We ran DFT (r2SCAN) on the Rh<sub>3</sub>YB<sub>2</sub>(11-21) surface (space group P6/mmm) (outermost layer a half layer of Rh, subsurface YRh<sub>2</sub>B<sub>2</sub>) and found that its work function φ is 4.20 eV.

When a random substitutional alloy of InScO<sub>3</sub> (space group Ia-3) is calculated with DFT (r2SCAN), the ΔH<sub>mix</sub> is 25.4 meV/atom, the solid-solution interaction parameter W is 0.254 eV per shared site, the density is 5.51 g cm⁻³ and the excess volume relative to Vegard's law is 0.3 %.

When the (100) surface of PdGe2 (space group Fm-3m) (ending in half a plane of Pd over 2 Ge) is calculated with DFT (r2SCAN), the vertical relaxation of surface palladium (negative towards the centre of the slab) is -1.15 Å.

When the GaSr<sub>6</sub>N<sub>5</sub>(10-12) surface (space group P6<sub>3</sub>/mcm) (outermost layer Sr, subsurface N) is calculated with DFT (r2SCAN), the directionally averaged tensile surface stress is 0.7 N/m.

When a Ba-for-K substitution in CdKSb (space group P4/nmm) (in the growth that favours it most) is calculated with r²SCAN+rVV10 with HSE06 band edges (remark: further charges may be stable), the energy of formation for net charge +1 with the electron chemical potential at the VBM is -0.02 eV and the energy of formation for net charge 0 with the electron chemical potential at the VBM is 0.34 eV.

We ran r²SCAN+rVV10 with HSE06 band edges on O on As's site in K2LiInAs2 (space group Cmce) (site 8f at 0 0.1 0.23) (remark: further charges may be stable) and found that its E<sub>ZPL</sub> (hole capture, initial charge -1) is 1.17 eV, its Franck–Condon shift for hole capture at charge -1 is 0.41 eV, its average phonon energy for hole capture in charge state -1 is 23 meV, its lower limit on the Huang–Rhys factor for hole capture by a center of charge -1 is 18.0, its classical hole capture barrier from the configuration coordinate diagram (initial charge -1) is 0.35 eV and its luminescence peak if a centre of charge -1 captures a hole radiatively is 0.76 eV.

We ran hybrid DFT (HSE06) on a random substitutional alloy of CaAl<sub>3.6</sub>Ga<sub>0.4</sub>O<sub>7</sub> (space group C2/c) and found that its calculated band gap with SOC is 5.65 eV and its calculated band gap bowing parameter is 0.41 eV.

We ran DFT (r2SCAN) on the Fe<sub>6</sub>CrGe(001) surface (space group P4/mmm) (outermost layer FeGe, subsurface 2 Fe) and found that its work function φ is 3.98 eV.